Computed values

Formula & Symmetry & Theory & Result \\
\hline
LiBaH3 & Pm-3m & r2SCAN + spin-orbit coupling & valence-band spin splitting Δ$_{v}$ 0.00 meV; valence-band spin-splitting coefficient α 0.00 eV Å; conduction-electron spin splitting 0.00 meV; linear spin-splitting coefficient of the conduction band 0.00 eV Å \\
KZrF$_{5}$ & P$\bar{1}$ & r2SCAN + spin-orbit coupling & valence-band spin splitting Δ$_{v}$ 0.00 meV; valence-band spin-splitting coefficient α 0.00 eV Å; conduction-electron spin splitting 0.00 meV; linear spin-splitting coefficient of the conduction band 0.00 eV Å \\
Mg4CdS5 & P3m1 & r2SCAN + spin-orbit coupling & valence-band spin splitting Δ$_{v}$ 0.00 meV; conduction-electron spin splitting 0.00 meV \\
TlHg$_{3}$F$_{7}$ & C2/m & r2SCAN + spin-orbit coupling & valence-band spin splitting Δ$_{v}$ 0.00 meV; valence-band spin-splitting coefficient α 0.00 eV Å; conduction-electron spin splitting 0.00 meV; linear spin-splitting coefficient of the conduction band 0.00 eV Å \\
Fr$_{2}$HgPdCl$_{6}$ & I4/mmm & r2SCAN + spin-orbit coupling & valence-band spin splitting Δ$_{v}$ 0.00 meV; valence-band spin-splitting coefficient α 0.00 eV Å; conduction-electron spin splitting 0.00 meV; linear spin-splitting coefficient of the conduction band 0.00 eV Å \\
magnesium tetraphosphide (MgP$_{4}$) & P4$_{1}$2$_{1}$2 & r2SCAN + spin-orbit coupling & valence-band spin splitting Δ$_{v}$ 8 meV; valence-band spin-splitting coefficient α 0.06 eV Å; conduction-electron spin splitting 3 meV \\
C$_{9}$H$_{6}$N$_{2}$O$_{2}$S & P$\bar{1}$ & r2SCAN + spin-orbit coupling & valence-band spin splitting Δ$_{v}$ 0.00 meV; valence-band spin-splitting coefficient α 0.00 eV Å; conduction-electron spin splitting 0.00 meV; linear spin-splitting coefficient of the conduction band 0.00 eV Å \\
KCa$_{2}$NpO$_{6}$ & R3 & r2SCAN + spin-orbit coupling & valence-band spin splitting Δ$_{v}$ 46 meV; valence-band spin-splitting coefficient α 0.23 eV Å; conduction-electron spin splitting 27 meV \\
C$_{14}$H$_{14}$Cl$_{4}$O & P$\bar{1}$ & r2SCAN + spin-orbit coupling & valence-band spin splitting Δ$_{v}$ 0.00 meV; valence-band spin-splitting coefficient α 0.00 eV Å; conduction-electron spin splitting 0.00 meV; linear spin-splitting coefficient of the conduction band 0.00 eV Å \\
CsGaHP$_{3}$O$_{10}$ & C2 & r2SCAN + spin-orbit coupling & valence-band spin splitting Δ$_{v}$ 1 meV; conduction-electron spin splitting 0.00 meV \\
scandium sulphate (Sc$_{2}$(SO$_{4}$)$_{3}$) & R$\bar{3}$c & r2SCAN + spin-orbit coupling & valence-band spin splitting Δ$_{v}$ 0.00 meV; valence-band spin-splitting coefficient α 0.00 eV Å; conduction-electron spin splitting 0.00 meV; linear spin-splitting coefficient of the conduction band 0.00 eV Å \\
C$_{11}$H$_{10}$O$_{2}$ & P$\bar{1}$ & r2SCAN + spin-orbit coupling & valence-band spin splitting Δ$_{v}$ 0.00 meV; valence-band spin-splitting coefficient α 0.00 eV Å; conduction-electron spin splitting 0.00 meV; linear spin-splitting coefficient of the conduction band 0.00 eV Å \\
Na$_{2}$TlGaF$_{6}$ & R3 & r2SCAN + spin-orbit coupling & valence-band spin splitting Δ$_{v}$ 5 meV; conduction-electron spin splitting 11 meV; linear spin-splitting coefficient of the conduction band 0.21 eV Å \\
Ba$_{2}$GeS$_{4}$ & P2$_{1}$/m & r2SCAN + spin-orbit coupling & valence-band spin splitting Δ$_{v}$ 0.00 meV; valence-band spin-splitting coefficient α 0.00 eV Å; conduction-electron spin splitting 0.00 meV; linear spin-splitting coefficient of the conduction band 0.00 eV Å \\
niobium oxide phosphate (NbO(PO$_{4}$)) & Cc & r2SCAN + spin-orbit coupling & valence-band spin splitting Δ$_{v}$ 0.00 meV; conduction-electron spin splitting 0.00 meV \\
CuP$_{4}$N$_{7}$ & Pmn2$_{1}$ & r2SCAN + spin-orbit coupling & valence-band spin splitting Δ$_{v}$ 0.00 meV; conduction-electron spin splitting 4 meV \\